formula, symmetry, theory, result
Ti2WPd3Ge3, Amm2, PET-OMAD-S (machine-learned potential), shear modulus (Hill average) 60.76 GPa; Young's modulus (Hill average) 163.4 GPa; Poisson's ratio (Hill average) 0.345; longitudinal speed of sound in a polycrystal 5.069 km/s; transverse speed of sound in a polycrystal 2.468 km/s; elastic Debye temperature 334.0 K
trigonal Al3B3As4Sb2, "P3m1, #156", SevenNet-l3i5+D3(BJ) (machine-learned potential), shear modulus (Hill average) 32.66 GPa; Young's modulus (Hill average) 85.41 GPa; elastic constant C11 111.2 GPa; elastic constant C12 39.28 GPa; elastic constant C13 53.84 GPa; elastic constant C33 167.9 GPa